Calculated properties

compound & space group & case & theory & result \\
\hline
Pd2TeSe3 & P21 & - & GGA-PBE & bulk modulus 20 GPa \\
InGaS2 & R3m & isolated sheet, 2 layers & PBE+D3(BJ) & cleavage energy Ecl 0.3 J m⁻² \\